Computed values

YIrAs (P-62m)
functional: r²SCAN
elastic stiffness constant C11: 236 GPa
elastic stiffness constant C12: 117 GPa
elastic stiffness constant C13: 104 GPa
elastic stiffness constant C33: 264 GPa
elastic stiffness constant C44: 64.0 GPa